DFT results

crystal & space group & theory & formation energy per atom [eV/atom] & lab value \\
\hline
NO3I & P-1 & r²SCAN+rVV10 & -0.12 & - \\
CrSeCl & P213 & PBE & -0.51 & - \\
orthorhombic K$_{2}$PdBi$_{2}$ & Cmcm, no. 63 & r2SCAN & -0.46 & - \\
LaBe2H7 & Cm & r2SCAN & -0.34 & - \\
monoclinic Cs$_{2}$Mo$_{2}$O$_{7}$ & C2/c, no. 15 & r²SCAN+U & -2.12 & Cs2Mo2O7 (phase not stated): formation enthalpy = -550.3 kcal/mol (298.15 K, solution calorimetry) \\
Na3Ni10O20 & Pmma & r²SCAN+rVV10 & -1.18 & - \\
tetragonal ordered K$_{1.25}$Na$_{0.75}$S & P$\bar{4}$2m, no. 111 & HSEsol & -1.14 & - \\
monoclinic Pb$_{2}$YOsO$_{6}$ & C2/m, no. 12 & r2SCAN & -1.88 & - \\
cubic VRu$_{2}$As & Fm$\bar{3}$m, no. 225 & PBE & -0.10 & - \\
tetragonal Ti$_{3}$FeIr$_{4}$B$_{2}$ & P4/mbm, no. 127 & r2SCAN & -0.78 & - \\
tetragonal Li$_{2}$LaAs$_{2}$ & I4/mmm, no. 139 & PBE & -0.95 & - \\
α-CeAl3 & P63/mmc & PBE & -0.41 & - \\
cubic Sr$_{2}$MnVO$_{6}$ & Fm$\bar{3}$m, no. 225 & PBE+U & -2.64 & - \\
Mn6Fe3Si3O16 & C2 & r2SCAN & -2.16 & - \\
tetragonal CdReF$_{6}$ & P4/m, no. 83 & r2SCAN & -2.29 & - \\
tetragonal CuInSiS$_{4}$ & I$\bar{4}$, no. 82 & r2SCAN & -0.70 & - \\